First-principles data

compound & symmetry & system & method & remark & result \\
\hline
InAl$_{3}$P$_{4}$ & P-43m & zirconium incorporated on the aluminum sublattice ($\mathrm{Zr_{Al}}$), ordered alloy, at the chemical-potential limit that minimizes the defect formation energy, μ_Zr = -2.37 eV and μ_Al = -0.74 eV referenced to the elements & r2SCAN with HSE06 band edges & not checked against measurements & formation energy in the +1 charge state with the Fermi level at the valence band maximum 0.89 eV; formation energy in the -1 charge state with the Fermi level at the valence band maximum 5.07 eV; formation energy (E$_{F}$ = E$_{g}$/2) 2.09 eV \\
GaAlSb$_{2}$ & P-4m2 & zirconium incorporated on the gallium sublattice ($\mathrm{Zr_{Ga}}$), ordered alloy, at the chemical-potential limit that minimizes the defect formation energy, μ_Zr = -1.65 eV and μ_Ga = -0.2 eV referenced to the elements & r2SCAN+rVV10 with HSE06 band edges & not checked against measurements & formation energy in the +1 charge state with the Fermi level at the valence band maximum 1.94 eV; formation energy in the 0 charge state with the Fermi level at the valence band maximum 2.60 eV; formation energy in the -1 charge state with the Fermi level at the valence band maximum 3.83 eV; formation energy in the -2 charge state with the Fermi level at the valence band maximum 5.38 eV; formation energy (E$_{F}$ = E$_{g}$/2) 2.49 eV \\
tetragonal BaTiO$_{3}$ & - & palladium incorporated on the barium sublattice ($\mathrm{Pd_{Ba}}$), dopant-favourable growth limit, (Δμ_Pd, Δμ_Ba) = (-0.08, -5.78) eV with respect to the elements & r2SCAN with HSE06 band edges & the perfect host is probably unstable at 0 K; not checked against measurements & formation energy in the +2 charge state with the Fermi level at the valence band maximum -0.35 eV; formation energy in the +1 charge state with the Fermi level at the valence band maximum 0.49 eV; formation energy in the 0 charge state with the Fermi level at the valence band maximum 1.60 eV; formation energy in the -1 charge state with the Fermi level at the valence band maximum 4.29 eV; formation energy in the -2 charge state with the Fermi level at the valence band maximum 7.12 eV; formation energy (E$_{F}$ = E$_{g}$/2) 1.60 eV \\
ZnTe & - & boron incorporated on the tellurium sublattice ($\mathrm{B_{Te}}$), dopant-favourable growth limit, (Δμ_B, Δμ_Te) = (0, -1.07) eV with respect to the elements & r2SCAN+rVV10 with HSE06 band edges & not checked against measurements & formation energy in the +1 charge state with the Fermi level at the valence band maximum 4.18 eV; formation energy in the 0 charge state with the Fermi level at the valence band maximum 4.22 eV \\
YAG (Y3Al5O12) & Ia-3d & Cd on Y's site, in the growth that favours it most, with chemical potentials relative to the elements of -1.42 eV for Cd and -8.43 eV for Y & r2SCAN with HSE06 band edges + a polaron self-interaction correction & not checked against measurements & formation energy in the 0 charge state with the Fermi level at the valence band maximum 1.63 eV \\
hafnon (HfSiO$_{4}$) & - & iron incorporated on the silicon sublattice ($\mathrm{Fe_{Si}}$), dopant-favourable growth limit, (Δμ_Fe, Δμ_Si) = (-2.59, -7.1) eV with respect to the elements & r2SCAN with HSE06 band edges & an unsure finite-size correction; not checked against measurements & formation energy in the -3 charge state with the Fermi level at the valence band maximum 16.76 eV; formation energy in the -4 charge state with the Fermi level at the valence band maximum 24.38 eV \\
cubic BAs & F-43m & strontium incorporated on the boron sublattice ($\mathrm{Sr_{B}}$), dopant-favourable growth limit, (Δμ_Sr, Δμ_B) = (-2.88, -0.24) eV with respect to the elements & r2SCAN with HSE06 band edges & not converged with the cell's size; not checked against measurements & formation energy in the +1 charge state with the Fermi level at the valence band maximum 8.14 eV; formation energy in the 0 charge state with the Fermi level at the valence band maximum 8.53 eV; formation energy in the -1 charge state with the Fermi level at the valence band maximum 9.53 eV; formation energy (E$_{F}$ = E$_{g}$/2) 8.53 eV \\
GeAsSe & Pnna & interstitial gold ($\mathrm{Au_{i}}$), best-case growth conditions for incorporation, μ_Au = -0.03 eV with the elemental standard state as zero & r2SCAN+rVV10 with HSE06 band edges & a lower state may be missing; not checked against measurements & formation energy in the +3 charge state with the Fermi level at the valence band maximum 0.18 eV; formation energy in the +1 charge state with the Fermi level at the valence band maximum -0.23 eV; formation energy in the 0 charge state with the Fermi level at the valence band maximum 1.92 eV; formation energy in the -1 charge state with the Fermi level at the valence band maximum 3.37 eV; formation energy (E$_{F}$ = E$_{g}$/2) 0.90 eV \\